{"formula": "amorphous In-Ga oxide (In:Ga = 1:1)", "case": "In atom (neighbours O at 2.12, 2.13, 2.18, 2.19 and 2.29 Å; nearest metal Ga at 3.06 Å; 5.94 Å from the defect) at an O vacancy holding one H (charge 0; as H on metal; the missing O was bonded to 3 In; nearest metals In at 1.9 Å, In at 2.1 Å, Ga at 3.2 Å, In at 3.3 Å and In at 3.5 Å)", "xc": "DFT-r2SCAN", "remark": "a learned potential made the glass; it may ionize in a larger cell; this form is never the stable one in HSE06", "net s spin on the atom (in its PAW sphere) [electrons]": 0.004, "net p spin on the atom (in its PAW sphere) [electrons]": 0.000, "net d spin on the atom (in its PAW sphere) [electrons]": 0.000}
{"formula": "reaction Pt(CH2CHCH2)2(g) + 2 SiH3Cl(g) → PtSi(s) + 2 CH3CHCH2(g) + SiCl2(g) + 2 H2(g)", "xc": "ωB97M(2) with measured sublimation enthalpies and rev-vdW-DF2's formation energy of the solid", "remark": "the same calculation in ωB97M-V missed its lab check", "reaction enthalpy at 298 K [eV]": -1.87}
{"formula": "CF4 adsorbed on Si(111)-(1×1)-H with monolayer H termination of the top Si atoms", "case": "adsorbed as the whole molecule, 0.87 per square nanometre", "xc": "RPBE-D3//r²SCAN+rVV10", "remark": "not checked against measurements", "adsorption energy (negative if bound) [eV]": -0.09}
{"formula": "MoO(NH)Cl4* → MoOCl4* + NH* on the Mo/N-terminated β-Mo2N(001) surface", "xc": "harmonic transition-state theory on RPBE//rev-vdW-DF2", "log10 of the forward rate constant in s⁻¹ (200 °C)": 6.5, "log10 of the forward rate constant in s⁻¹ (300 °C)": 7.5, "log10 of the forward rate constant in s⁻¹ (400 °C)": 8.3, "log10 of the backward rate constant in s⁻¹ (300 °C, per site at unit coverages)": -15.3}
{"formula": "e + B2Cl4 → Cl + BCl2BCl+ + 2e (dissociative ionization, gas phase)", "case": "parent molecule: diboron tetrachloride", "xc": "ωB97M-V//ωB97X-D3(BJ)", "remark": "not checked against measurements", "thermochemical threshold energy at 0 K [eV]": 12.26}
{"formula": "O vacancy with 2 added F atoms near the amorphous Al2O3/amorphous InGaZnO4 interface", "case": "1.2 Å into the a-Al2O3 from interface 1", "xc": "HISS", "remark": "one site in one model; includes a wider rearrangement of the stack; a lower structure may be missing; not checked against measurements", "passivation reaction energy (negative if exothermic) exchanging atoms with F2 molecules (Fermi level at mid-gap of amorphous InGaZnO4) [eV]": -4.50, "passivation reaction energy (negative if exothermic) from 2 HF, releasing H2 (Fermi level at mid-gap of amorphous InGaZnO4) [eV]": 1.58}
{"formula": "cyclo[C(CHCH3)CHCHCHCH] surface species on molybdenum (110)", "xc": "optB88-vdW//rev-vdW-DF2", "remark": "the same calculation in rev-vdW-DF2 missed its lab check on binding energies", "harmonic free energy of adsorption at 10 Pa (200 °C) [eV]": -2.13, "harmonic free energy of adsorption at 10 Pa (300 °C) [eV]": -1.83, "harmonic free energy of adsorption at 10 Pa (400 °C) [eV]": -1.53}
{"formula": "the reaction CH3CHCH2* + O* → CH2CHCH2* + OH* on Cu(111)", "xc": "harmonic transition-state theory on optB88-vdW//rev-vdW-DF2", "remark": "the same calculation in rev-vdW-DF2 missed its lab check on barriers", "log10 of the backward rate constant in s⁻¹ (300 °C, per site at unit coverages)": 7.8}